First-principles data

compound  space group  case  functional  remark  result
the 180° domain wall on (11-20) in wurtzite GaN  -  the armchair inversion boundary, at -4% biaxial strain across the polar axis  r2SCAN+rVV10  -  mean Ga bond length inside a domain 1.906 Å; average gallium bond length at the domain wall 1.896 Å; mean Ga bond length at the transition state for domain-wall motion 1.891 Å
amorphous InZnO_x (In/Zn = 5/1)  -  In atom (bonded to 6 O; 3.04 Å from the defect) at interstitial H (charge -1; as a hydroxyl; nearest metals In at 2.7 Å, In at 2.8 Å, In at 2.8 Å, In at 2.8 Å and In at 2.9 Å)  LAK on r2SCAN geometries  such values missed their lab check, which had only other elements; a learned potential made the glass; metals trap two of the electrons, and in HSE06 such forms are almost never as stable as charge +1; includes a lasting rearrangement of the glass  ¹¹⁵In nuclear quadrupole coupling constant (C_Q) -129 MHz
amorphous Ga$_2$O$_3$ (a-Ga$_2$O$_3$)  -  O atom (neighbours Ga at 1.85 Å (which has 4 O), Ga at 1.86 Å (3 O), Ga at 1.95 Å (5 O); 2.91 Å from the defect) at an O vacancy holding one H (charge +1; as H on metal; the missing O was bonded to 3 Ga; nearest metals Ga at 1.7 Å, Ga at 2.5 Å, Ga at 2.6 Å, Ga at 3.6 Å and Ga at 3.6 Å)  DFT-r2SCAN  not checked against measurements; a learned potential made the glass; includes a lasting rearrangement of the glass; without the cell's charged background, about 0.2 eV higher per unit of positive charge; with the core hole its sign may differ  initial-state O 1s core-level binding energy shift relative to the O average in the defect-free film 0.23 eV; initial-state O 1s core-level binding energy shift relative to the same atom in the defect-free structure -0.29 eV
cation-deficient wurtzite GaN with 6.25% of cation sites vacant to compensate Ge on 18.8% of cation sites  -  zero stress, single Ga$_{36}$Ge$_9$N$_{48}$ SQS, homogeneous polarization switching via the nonpolar h-BN-like phase  DFT-PBEsol  the same calculation in r2SCAN+rVV10 missed its lab check; real films switch at far lower fields  E$_c$ (intrinsic, max. path slope, forward) 36.6 MV/cm; intrinsic coercive field from max. dE/dP along the path, backward switching 35.9 MV/cm
*CH$_3$C(CH$_2$)(CH$_3$)N → *CH$_3$C(CH$_3$)N + *CH$_2$ on the Si-terminated (110) facet of Mo$_3$Si  -  -  RPBE//rev-vdW-DF2  -  energy barrier for the surface reaction from the adsorbed initial state 1.41 eV
Al(C$_2$H$_5$)$_3$Cl(ads) → Al(C$_2$H$_5$)$_3$(ads) + Cl(ads) on NiAl(110) with mixed Al/Ni termination  -  -  rev-vdW-DF2  this method missed its lab check; only an estimate, as no saddle converged  energy barrier for the surface reaction from the adsorbed initial state 0.43 eV
bixbyite In$_2$O$_3$  -  nitrogen interstitial defect (N$_{i}$), spin-1 center in the +1 charge state, symmetry close to C1  r2SCAN on HSE06 geometries  -  net spin magnetization summed over all In sites 0.06 electrons; net spin magnetization summed over all N sites 1.10 electrons; net spin magnetization summed over all O sites 0.84 electrons
layered hexagonal phase of Ga$_{0.75}$Sc$_{0.25}$N with a lanthanum cation fraction of 16.7%, constrained to stay flat  -  zero pressure, one Ga$_{28}$Sc$_{12}$La$_8$N$_{48}$ SQS  r2SCAN+rVV10  -  effective coordination number of Ga 3.6; average bond length of Ga 1.988 Å; effective coordination number of La 4.5; average bond length of La 2.371 Å; effective coordination number of Sc 4.4; average bond length of Sc 2.134 Å
one phosphorus atom on free-standing single-layer hexagonal BN containing a single boron vacancy  -  -  r2SCAN+rVV10  only between two bound sites, not for getting free; leaving the opening costs more  zero-point correction to the barrier to pass through the sheet from where it lands -0.01 eV
reaction Ir(acac)(CO)* → Ir(acac)* + CO* on Ir(211)  -  acac: acetylacetonate  rev-vdW-DF2  -  Ir-C bond length in the transition state (breaking bond) 2.36 Å; rigid-slab imaginary frequency at the first-order saddle point, given as a positive number 222 1/cm; q$_{Bader}$(ads) at the TS -0.51 e; ZPE correction to the forward barrier -0.04 eV
aqueous cleavage of the B-O bond of [B(OH)3-OSiH3]⁻ (a cluster model of borosilicate glass) by acid hydrolysis with H3O⁺  -  reactants plus 3 explicit H2O, etchant conc. 1 M, dissociative mechanism  LC-ωPBE-D3(BJ)/SMD//B3LYP-D4  this method missed its lab check  free energy of activation ΔG$_{act}$ (25 °C, max. rise from reactants or any prior minimum) 32.6 kJ mol⁻¹; per-bond log10 TST rate (rate in s⁻¹) for 1 M etchant at T = 25 °C 7.1
fluorite-type CoSi$_2$  Fm-3m  vacancy–titanium defect pair (V$_{Co}$–Ti$_{Co}$), in the most stable geometry along its diffusion pathway  DFT-PBEsol  not checked against measurements  lowest eigenvalue of the elastic dipole tensor (positive for lattice expansion) 3.0 eV; second-largest principal component of the elastic dipole tensor (positive if the defect expands the lattice) 5.0 eV; largest principal value of the elastic dipole tensor (positive for lattice expansion) 5.7 eV
amorphous oxide with a metal composition of In:Ga:Zn = 1:1:2  -  O atom (bonded to 1 In and 3 Zn; 2.99 Å from the defect) at an O vacancy (charge +2; the missing O was bonded to 1 In and 3 Zn; nearest metals Zn at 2.0 Å, Zn at 2.0 Å, Zn at 2.3 Å, In at 2.4 Å and In at 3.3 Å)  LAK on r2SCAN geometries  such values missed their lab check; a learned potential made the glass; includes a lasting rearrangement of the glass; the sign means little, as η is near 1  ¹⁷O NMR quadrupolar coupling parameter C_Q -2.28 MHz
β-Si$_3$N$_4$  -  silver substitutional on silicon (Ag$_{Si}$), most stable geometry for each charge state  DFT-r2SCAN  the supercell may bias an open shell's anisotropy; not checked against measurements  lowest principal value of the force dipole tensor at defect charge q = -2, Fermi level at the top of the valence band (positive when it dilates the crystal) 16.0 eV; P$_2$ (principal elastic dipole components ordered P$_1$ ≤ P$_2$ ≤ P$_3$, positive = expansive), q = -2, E$_F$ = E$_{VBM}$ 27.6 eV; highest principal component of the elastic dipole tensor, P$_{max}$ (charge state -2, Fermi level at the valence band maximum, positive for expansion of the host) 27.9 eV
gas-phase dissociative ionization e⁻ + SnHEt → SnH + C2H5⁺ + 2 e⁻  -  -  r2SCAN-D4//ωB97X-D3(BJ)  not checked against measurements  minimum energy thermochemically required for the reaction at 0 K 10.17 eV
Al$_3$Sc  Pm-3m  vacancy-mediated migration of tantalum, occupying the Al lattice site, associated with a missing Al atom  DFT-r2SCAN  -  Q$_B$(Ta, TS) from Bader charge analysis -0.91 e; Ta magnetic moment at the saddle point 0.51 Bohr magnetons; defect relaxation volume in the saddle-point configuration 1.5 Å^3; closest Ta-Al contact in the saddle-point configuration 2.62 Å; closest Ta-Sc contact in the saddle-point configuration 2.75 Å
gaseous NiBr  -  name: nickel monobromide  PBE0-D3(BJ)//ωB97X-D3(BJ)  not checked against measurements; the double hybrid and the other functionals disagree; a ground state's spin is unsure; not a one-electron transition, so may not be a spectrum's first strong band  vertical electron detachment energy of the anion 1.64 eV
zinc-blende CdS  -  phosphorus interstitial defect (P$_{i}$), at the chemical-potential limit giving the lowest formation energy, Δμ(P) = 0 eV (elemental reference)  r2SCAN with HSE06 band edges  a lower state may be missing; not checked against measurements  ΔE$_f$(q = +2) with the Fermi energy at the VBM 0.67 eV; ΔE$_f$(q = +1) with the Fermi energy at the VBM 1.53 eV; ΔE$_f$(q = 0) with the Fermi energy at the VBM 2.85 eV; ΔE$_f$(q = -1) with the Fermi energy at the VBM 4.71 eV; formation energy for E$_F$ in the middle of the band gap 2.58 eV
amorphous oxide with a metal composition of In:Ga:Zn = 5:1:6  -  O atom (neighbours Zn at 1.99 Å (which has 4 O), In at 2.22 Å (6 O), In at 2.22 Å (3 O), In at 2.27 Å (5 O); 3.18 Å from the defect) at an O vacancy (charge +1; the missing O was bonded to 1 In and 3 Zn; nearest metals In at 2.0 Å, Zn at 2.4 Å, Zn at 2.5 Å, Zn at 2.7 Å and Zn at 3.7 Å)  HSE06 on r2SCAN geometries  not checked against measurements; a learned potential made the glass; this form is never the stable one in HSE06  ¹⁷O isotropic hyperfine coupling constant -37.7 MHz; ¹⁷O hyperfine principal value (smallest in magnitude) -27.2 MHz; principal ¹⁷O HFCC (middle in magnitude) -27.6 MHz; principal ¹⁷O HFCC (largest in magnitude) -58.3 MHz
α-quartz SiO$_2$  P3$_2$21  carbon substitutional on oxygen (C$_{O}$), net spin moment: 1 μB for charge +1, 2 μB for charge 0, metastable defect configuration for charge +1  HISS  one charge is never the lowest (negative U); such values missed their lab check  vertical transition energy for radiative electron capture, initial charge state +1 5.66 eV; vertical optical transition energy for electron ionization at q = 0 8.22 eV; photon energy of vertical emission on hole capture at charge 0, if radiative 0.75 eV; vertical photoionisation energy for hole release from charge state +1 3.32 eV
amorphous InZnO_x (In/Zn = 1/3)  -  Zn atom (neighbours O at 1.89, 1.92, 2.05 and 2.32 Å; nearest metal Zn at 2.83 Å; 2.7 Å from the defect) at an O vacancy (charge +2; the missing O was bonded to 1 In and 3 Zn; nearest metals Zn at 1.9 Å, In at 2.6 Å, Zn at 2.7 Å, Zn at 2.7 Å and Zn at 3.1 Å)  HSE06 ΔSCF on r2SCAN geometries  not checked against measurements; a learned potential made the glass; without the cell's charged background, about 0.2 eV higher per unit of positive charge  Zn 2p core-level binding energy shift relative to the Zn average in the defect-free film 0.03 eV
wurtzite AlN  P6$_3$mc  zinc interstitial defect (Zn$_{i}$), charge state +2  PBEsol (partly with r2SCAN force constants) + T-matrix  not checked against measurements; the defect's scattering is probably a little low; a weak resonance can come from the cell's size  resonant frequency of phonon–defect scattering 2.8 THz
gaseous RuCl2(OH)⁻  -  anion of: dichloro(hydroxo)ruthenium  ωB97M-V//ωB97X-D3(BJ)  -  lowest-energy spin multiplicity 5
clean cobalt (0001) surface  -  reaction Ru(EtCp)2 → Ru(EtCp)* + EtCp* (Ru(EtCp)2 = bis(ethylcyclopentadienyl)ruthenium) at a full inhibitor layer of butanal (bound by butanal → C4H7O* + ½ H2; 6.1 per nm²), less one molecule per cell,, 1.47 nm² periodic slab model  rev-vdW-DF2//r2SCAN+rVV10  not checked against measurements; from a constrained structure, not a true saddle; the inhibitors move aside, over an unknown barrier; the reference layer relaxed to a lower form  transition-state energy referenced to the reactants at infinite separation 6.97 eV; E$_a$ from the adsorbed state 7.38 eV; transition-state destabilization by the inhibitor (positive if raised), inhibited minus uninhibited surface at their respective best sites 7.35 eV
reaction Mo(N(CH3)2)3(NH2)* → Mo(N(CH3)2)3(NH)* + H* on Mo/N-terminated β-Mo2N(001)  -  -  harmonic transition-state theory on r2SCAN+rVV10//rev-vdW-DF2  the same calculation in rev-vdW-DF2 missed its lab check on barriers  log10 of the forward rate constant in s⁻¹ at 200 °C 4.9; log10 of the forward rate constant in s⁻¹ at 300 °C 6.4; log10 of the forward rate constant in s⁻¹ at 400 °C 7.4; common logarithm of the rate constant of the back reaction in s⁻¹ per site, at 300 °C and unit coverages 0.6
HfAg  P4/nmm  -  RPBE + Boltzmann transport with electron-phonon scattering  the same calculation in r2SCAN missed its lab check on Hall coefficients for a constant mean free path  ordinary R$_H$ (B ∥ a, B → 0, 295 K) 1.59 ×10⁻¹⁰ m³/C; low-field ordinary Hall coeff. (295 K, B ∥ c, n-type negative) 0.646 ×10⁻¹⁰ m³/C; ordinary R$_H$ at 295 K (low-field limit, directional average, negative if electron-like) 1.27 ×10⁻¹⁰ m³/C; phonon-limited Hall mobility at 295 K from direction-averaged transport coefficients 7.2 cm²/Vs
cyclo[CH(SiCl)CHCHCHCH]* → cyclo[CH(Si)CHCHCHCH]* + Cl* on Si-terminated IrSi(011) (b < a < c)  -  -  rev-vdW-DF2  not checked against measurements  energy of reaction with all species adsorbed separately 0.12 eV
overlayer of N(CH$_3$)$_2$ on Al-terminated Al$_3$Ti(110)  -  periodic surface cell of 1.4 square nanometres  r2SCAN+rVV10//rev-vdW-DF2  not checked against measurements; lies above a mixture of thinner and denser layers in rev-vdW-DF2  mean energy of formation per adspecies at a surface density of 5.0 nm⁻², relative to CH$_4$(g), NH$_3$(g) and H$_2$(g) 1.43 eV
N on O's site in amorphous InGaZnO4 of low density (5.53 g/cm³)  -  at an O site originally bonded to Ga at 1.85 Å, Zn at 1.87 Å, Zn at 1.97 Å  DFT-r2SCAN  a learned potential made the glass; not checked against measurements, and a related check on crystals missed; a single hole may be bound too weakly; one site in one model; in a larger cell the conduction band may take its electrons  effective electron–electron correlation energy U 1.18 eV
barium-doped HfO$_2$ in the polar Pca2_1 phase, Ba on 9.38% of cation sites with compensating V_O on 4.69% of O sites  -  fully relaxed at zero stress, one Hf$_{29}$Ba$_3$O$_{61}$ special quasirandom structure, uniform switching path that exchanges the polar and spacer layers  r2SCAN+rVV10  not checked against measurements; a more distorted form of the stress-free polar phase is lower; includes an atom's hop to another site  energy of the switched state referenced to the as-built state, dopants staying on the same sites 13.9 meV per formula unit; ferroelectric polarization P$_s$ along c, half of the total reversal 2P_s 42.8 μC/cm2
amorphous InGaO_x (In/Ga = 2/1)  -  O atom (bonded to 2 In and 1 Ga at 1.83 to 2.22 Å), pristine, quenched model 1  DFT-r2SCAN  such values missed their lab check; a learned potential made the glass  ¹⁷O NMR quadrupolar coupling parameter C_Q 4.70 MHz; η (EFG) 0.67
a-WO$_3$ surface (4.1 OH nm⁻²) representing the native oxide of tungsten  -  reaction O-H* + Ru(EtCp)2 → O-Ru(EtCp)* + EtCpH (Ru(EtCp)2 = bis(ethylcyclopentadienyl)ruthenium) at a full inhibitor layer of trimethoxy(propyl)silane (bound by Si(nPr)(OMe)3 + H* → SiC5H13O2* + CH4O; 2.0 per nm²), less one molecule per cell,, 1.46 nm² surface unit cell, gas-phase pressure of 10 Pa  transition-state theory on rev-vdW-DF2//r2SCAN+rVV10  not checked against measurements; from a constrained structure, not a true saddle; one patch of a glass that a learned potential made; with estimated vibrations  Arrhenius activation energy referenced to the adsorbed state at 250 °C 1.15 eV; log10 k$_{fwd}$ (k$_{fwd}$ in s⁻¹, adsorbed reactant) at 250 °C 2.1; base-10 logarithm of the reactive sticking coefficient, 250 °C -9.2